DFT results

- alpha-aluminum oxide, Mo<sub>Al</sub>, net spin 2 μB at charge +1 and 3 μB at charge 0: HISS + one-dimensional multiphonon theory with HSE06 coupling (remark: other routes probably dominate; such values missed their lab check badly, and real capture can be far faster) hole trapping cross-section at 300 K, direct multiphonon mechanism, trap charge 0 before capture 1.1e-24 cm²